Computed values

- hydroxylated MgO(111), with 13.1 bridging OH per nm², band of the O-H stretch of weakly hydrogen-bonded OH bonded to Hf and three Mg (the lower in wavenumber of 2 such; one mode per cell) at the reacting site after the step O-H* + Hf(NMe2)4 → O-Hf(NMe2)3* + HNMe2, 0.9 nm² cell: r2SCAN+rVV10 (remark: such values missed their lab check in r2SCAN+rVV10; the product may have lower forms; rough for a hydrogen-bonded group) anharmonic wavenumber (Morse estimate) 3536 cm-1
- β-Si3N4(0001) with 6.0 NH2 and 6.0 NH per nm², band of the N-H stretch of weakly hydrogen-bonded NH bonded to two Si (one mode per cell) at the reacting site after the step N-H* + Hf(OMe)4 → N-Hf(OMe)3* + MeOH, 1.5 nm² cell: r2SCAN+rVV10 (remark: such values missed their lab check in r2SCAN+rVV10; the product may have lower forms; rough for a hydrogen-bonded group) anharmonic wavenumber (Morse estimate) 3303 cm-1
- α-cristobalite SiO2(101) with 4.9 single silanols per nm², band of the O-H stretch of weakly hydrogen-bonded OH bonded to Hf and Si (one mode per cell) at the reacting site after the step O-Hf(OMe)3* + H2S → O-Hf(OMe)2(SH)* + MeOH (earlier: Hf(OMe)4 monomer binds at O-H and loses OMe as MeOH), 1.6 nm² cell: r2SCAN+rVV10 (remark: such values missed their lab check in r2SCAN+rVV10; the product may have lower forms; rough for a hydrogen-bonded group) anharmonic wavenumber (Morse estimate) 3419 cm-1
- AlN(10-10), with one NH2 on each top Al and one H on each top N, band of the antisymmetric N-H stretch of hydrogen-bonded NH2 bonded to Al (2 modes per cell) at the reacting site after the step N-H* + N-Hf(NH2)3* → (N)2Hf(NH2)2* + NH3 (earlier: HfCl4 binds at N-H and loses Cl as HCl, then NH3 replaces the grafted group's Cl with NH2, releasing HCl (three times)), 0.9 nm² cell: r2SCAN+rVV10 (remark: the product may have lower forms; rough for a hydrogen-bonded group) anharmonic wavenumber (Morse estimate) 3397 cm-1
- OH-covered monoclinic HfO2(-111) (2.3 terminal OH nm⁻², 2.3 bridging OH nm⁻²), band of the O-H stretch of hydrogen-bonded OH bonded to two Hf (the higher in wavenumber of 2 such; one mode per cell) at the reacting site after the step O-H* + MoF6 → O-MoF5* + HF, 1.3 nm² cell: r2SCAN+rVV10 (remark: such values missed their lab check in r2SCAN+rVV10; other bonds also changed, which the equation doesn't show; the product may have lower forms; rough for a hydrogen-bonded group) anharmonic wavenumber (Morse estimate) 3544 cm-1